Calculations on Rh7Ga8 (space group I4/mmm, #139) with DFT-r2SCAN yield a density ρ of 10.31 g/cm^3, a formation energy with respect to competing phases of 45 meV atom⁻¹, an atomization energy per atom of 4.69 eV atom⁻¹ and a total density of states (TDOS) at E_F of 0.37 per eV per atom.
Calculations on ZrAs2O7 (space group P21) with DFT-r2SCAN yield a density ρ of 3.56 g/cm^3, a formation energy with respect to competing phases of 10 meV atom⁻¹ and an atomization energy per atom of 5.17 eV atom⁻¹.